DFT results

Q: What does r²SCAN give for CsLaP4O12 (P21)?
A: The average Bader charge of Cs is 0.93 e, the average Bader charge of La is 2.39 e, the average Bader charge of P is 3.87 e and the average Bader charge of O is -1.57 e.

Q: What does r²SCAN shifted to the HSE06 gap give for tetragonal Sr₆(BP₄O₁₆)(PO₄) (I4̄c2)?
A: The refractive index in the long-wavelength limit is 1.61, the high-frequency relative permittivity is 2.58, the index of refraction at 589 nm is 1.62, the long-wavelength Δn is 0.001, the birefringence Δn at 589 nm is 0.001 and the Abbe coefficient is 78.

Task: estimate the r²SCAN result for CoAl6Si2 (P-62m).
Answer: reflectance at a wavelength of 450 nm 67 %, reflectance at a wavelength of 550 nm 63 %, reflectance at a wavelength of 633 nm 63 % and reflectance at a wavelength of 650 nm 64 %

Task: estimate the r²SCAN result for tetragonal Zr₆ZnAl (P4/mmm).
Answer: average Bader charge of Zr 0.44 e, average Bader charge of Zn -1.36 e and average Bader charge of Al -1.29 e